Within PBE0-D3(BJ), the gas-phase reaction YCp3(CO) → YCp3 + CO (remark: not checked against measurements) is found to have a bond dissociation enthalpy (BDE) at 298 K of 50.2 kJ/mol and an entropy change of the reaction at 298 K and 1 bar of 141 J/(mol K).
the gas-phase reaction Ge(mmp)2 → Ge(mmp) + mmp (mmp: 1-methoxy-2-methyl-2-propoxo) was studied in ωB97M(2)//PBE0-D3(BJ) (remark: not checked against measurements), where its bond dissociation enthalpy (BDE) at 298 K equals 413.9 kJ/mol.
the gas-phase reaction InMe2Ph → InMe2 + Ph was studied in ωB97M(2)//PBE0-D3(BJ) (remark: not checked against measurements), where its bond dissociation enthalpy (BDE) at 298 K equals 318.9 kJ/mol.
Within ωB97M(2)//PBE0-D3(BJ), the gas-phase reaction As(OtBu)3 → As(OtBu)2 + OtBu (remark: not checked against measurements) is found to have a bond dissociation enthalpy (BDE) at 298 K of 332.4 kJ/mol.
the gas-phase reaction TaCl4(NH2) → TaCl3(NH2) + Cl was studied in r2SCAN-D4//PBE0-D3(BJ), where its bond dissociation enthalpy (BDE) at 298 K equals 393.4 kJ/mol.
the gas-phase reaction SbH2(NH2) → SbH2 + NH2 was studied in r2SCAN-D4//PBE0-D3(BJ) (remark: not checked against measurements), where its bond dissociation enthalpy (BDE) at 298 K equals 237.5 kJ/mol.
the gas-phase reaction AlMe2(NH2) → AlMe(NH2) + Me was studied in CCSD(T)//PBE0-D3(BJ) (remark: not checked against measurements), where its bond dissociation enthalpy (BDE) at 298 K equals 348.5 kJ/mol.
the gas-phase reaction HfCl3(OiPr) → HfCl3 + OiPr was studied in ωB97M-V//PBE0-D3(BJ) (remark: not checked against measurements), where its bond dissociation enthalpy (BDE) at 298 K equals 518.8 kJ/mol, its reaction free energy at 298 K and 1 bar equals 470 kJ/mol, its reaction free energy at 500 K and 1 bar equals 435 kJ/mol and its reaction free energy at 700 K and 1 bar equals 400 kJ/mol.
Within PBE0-D3(BJ), the gas-phase reaction AlMe2Cl(py) → AlMe2Cl + pyridine (py: pyridine) (remark: this method missed its lab check) is found to have a bond dissociation enthalpy (BDE) at 298 K of 126.9 kJ/mol and an entropy change of the reaction at 298 K and 1 bar of 170 J/(mol K).
Within ωB97M-V//PBE0-D3(BJ), the gas-phase reaction SiCl4(AsH3) → SiCl4 + AsH3 (remark: not checked against measurements; a ligand is only loosely held) is found to have a bond dissociation enthalpy (BDE) at 298 K of 3.1 kJ/mol, a reaction free energy at 298 K and 1 bar of -23 kJ/mol, a reaction free energy at 500 K and 1 bar of -44 kJ/mol and a reaction free energy at 700 K and 1 bar of -67 kJ/mol.
Within PBE0-D3(BJ), the gas-phase reaction Se(SiMe3)Cl → SeCl + SiMe3 is found to have a bond dissociation enthalpy (BDE) at 298 K of 319.7 kJ/mol and an entropy change of the reaction at 298 K and 1 bar of 157 J/(mol K).
the gas-phase reaction As(SMe)3 → As(SMe)2 + SMe was studied in PBE0-D3(BJ) (remark: not checked against measurements), where its bond dissociation enthalpy (BDE) at 298 K equals 237.4 kJ/mol and its entropy change of the reaction at 298 K and 1 bar equals 176 J/(mol K).
Within ωB97M-V//PBE0-D3(BJ), the gas-phase reaction SeH(SiMe3) → SeH + SiMe3 is found to have a bond dissociation enthalpy (BDE) at 298 K of 345.9 kJ/mol, a reaction free energy at 298 K and 1 bar of 303 kJ/mol, a reaction free energy at 500 K and 1 bar of 274 kJ/mol and a reaction free energy at 700 K and 1 bar of 245 kJ/mol.
Within ωB97M-V//PBE0-D3(BJ), the gas-phase reaction NbF4Br → NbF4 + Br (remark: not checked against measurements) is found to have a bond dissociation enthalpy (BDE) at 298 K of 267.7 kJ/mol, a reaction free energy at 298 K and 1 bar of 227 kJ/mol, a reaction free energy at 500 K and 1 bar of 199 kJ/mol and a reaction free energy at 700 K and 1 bar of 170 kJ/mol.
the gas-phase reaction SiCpF3 → SiCpF2 + F was studied in CCSD(T)//PBE0-D3(BJ), where its bond dissociation enthalpy (BDE) at 298 K equals 681.1 kJ/mol.
the gas-phase reaction Ti(NMe2)4(thf) → Ti(NMe2)4 + THF (thf: tetrahydrofuran) was studied in r2SCAN-D4//PBE0-D3(BJ) (remark: not checked against measurements; a ligand is only loosely held), where its bond dissociation enthalpy (BDE) at 298 K equals 18.9 kJ/mol.
the gas-phase reaction InCl2(OEt) → InCl2 + OEt was studied in r2SCAN-D4//PBE0-D3(BJ) (remark: not checked against measurements), where its bond dissociation enthalpy (BDE) at 298 K equals 260.5 kJ/mol.
Within r2SCAN-D4//PBE0-D3(BJ), the gas-phase reaction SbH2(OiPr) → SbH2 + OiPr (remark: not checked against measurements) is found to have a bond dissociation enthalpy (BDE) at 298 K of 253.1 kJ/mol.
Within CCSD(T)//PBE0-D3(BJ), the gas-phase reaction Si(NMe2)3(NiPr2) → Si(NMe2)3 + NiPr2 (remark: not checked against measurements) is found to have a bond dissociation enthalpy (BDE) at 298 K of 395.6 kJ/mol.
Within r2SCAN-D4//PBE0-D3(BJ), the gas-phase reaction Si(NMe2)3(OSiH3) → Si(NMe2)3 + OSiH3 (remark: not checked against measurements) is found to have a bond dissociation enthalpy (BDE) at 298 K of 548.1 kJ/mol.
Within CCSD(T)//PBE0-D3(BJ), the gas-phase reaction Zn(dmap)2 → Zn(dmap) + dmap (dmap: 1-dimethylamino-2-propoxo) (remark: not checked against measurements) is found to have a bond dissociation enthalpy (BDE) at 298 K of 448.6 kJ/mol.
Within ωB97M-V//PBE0-D3(BJ), the gas-phase reaction AlCl3(SMe2) → AlCl3 + Me2S (remark: this method missed its lab check) is found to have a bond dissociation enthalpy (BDE) at 298 K of 121.8 kJ/mol, a reaction free energy at 298 K and 1 bar of 76 kJ/mol, a reaction free energy at 500 K and 1 bar of 42 kJ/mol and a reaction free energy at 700 K and 1 bar of 10 kJ/mol.
the gas-phase reaction ZnMe(NSi2H6) → ZnMe + NSi2H6 (NSi2H6: disilylamido) was studied in PBE0-D3(BJ) (remark: not checked against measurements), where its bond dissociation enthalpy (BDE) at 298 K equals 381.5 kJ/mol and its entropy change of the reaction at 298 K and 1 bar equals 165 J/(mol K).
the gas-phase reaction Ni(iPr-fmd)2 → Ni(iPr-fmd) + iPr-fmd (iPr-fmd: N,N'-diisopropylformamidinato) was studied in PBE0-D3(BJ) (remark: not checked against measurements; a ground state's spin is unsure), where its bond dissociation enthalpy (BDE) at 298 K equals 328.6 kJ/mol and its entropy change of the reaction at 298 K and 1 bar equals 235 J/(mol K).
Within PBE0-D3(BJ), the gas-phase reaction BiBr2 → BiBr + Br (remark: not checked against measurements; spin-orbit coupling is treated only roughly) is found to have a bond dissociation enthalpy (BDE) at 298 K of 216.6 kJ/mol and an entropy change of the reaction at 298 K and 1 bar of 102 J/(mol K).
Within PBE0-D3(BJ), the gas-phase reaction TiCp2(NMe2)2 → TiCp2(NMe2) + NMe2 (remark: not checked against measurements) is found to have a bond dissociation enthalpy (BDE) at 298 K of 161.3 kJ/mol and an entropy change of the reaction at 298 K and 1 bar of 200 J/(mol K).
Within ωB97M-V//PBE0-D3(BJ), the gas-phase reaction Ti(NMe2)4(NH3) → Ti(NMe2)4 + NH3 (remark: not checked against measurements; a ligand is only loosely held) is found to have a bond dissociation enthalpy (BDE) at 298 K of 13.2 kJ/mol, a reaction free energy at 298 K and 1 bar of -22 kJ/mol, a reaction free energy at 500 K and 1 bar of -46 kJ/mol and a reaction free energy at 700 K and 1 bar of -70 kJ/mol.
Within CCSD(T)//PBE0-D3(BJ), the gas-phase reaction GeMe3(iBu) → GeMe3 + iBu is found to have a bond dissociation enthalpy (BDE) at 298 K of 329.8 kJ/mol.
Within ωB97M-V//PBE0-D3(BJ), the gas-phase reaction SiMe3(SH) → SiMe3 + SH (remark: not checked against measurements) is found to have a bond dissociation enthalpy (BDE) at 298 K of 402.8 kJ/mol, a reaction free energy at 298 K and 1 bar of 359 kJ/mol, a reaction free energy at 500 K and 1 bar of 329 kJ/mol and a reaction free energy at 700 K and 1 bar of 299 kJ/mol.
Within ωB97M-V//PBE0-D3(BJ), the gas-phase reaction GePh4 → GePh3 + Ph (remark: not checked against measurements) is found to have a bond dissociation enthalpy (BDE) at 298 K of 378.8 kJ/mol, a reaction free energy at 298 K and 1 bar of 319 kJ/mol, a reaction free energy at 500 K and 1 bar of 275 kJ/mol and a reaction free energy at 700 K and 1 bar of 232 kJ/mol.
the gas-phase reaction BiMe2(CF3) → BiMe2 + CF3 was studied in CCSD(T)//PBE0-D3(BJ) (remark: not checked against measurements), where its bond dissociation enthalpy (BDE) at 298 K equals 225.0 kJ/mol.
Within PBE0-D3(BJ), the gas-phase reaction AlBr3(thf) → AlBr3 + THF (thf: tetrahydrofuran) (remark: this method missed its lab check) is found to have a bond dissociation enthalpy (BDE) at 298 K of 144.5 kJ/mol and an entropy change of the reaction at 298 K and 1 bar of 166 J/(mol K).